Calculated properties

With HSEsol, we obtain for a (110) slab of CuMgNiSc (No. 216) (4.4 Å film) a work function Φ of 3.3 eV.
Calculations on the (100) surface of Co3Ni (Pmmn) (6.0 Å film) with mBEEF yield a work function Φ of 4.8 eV.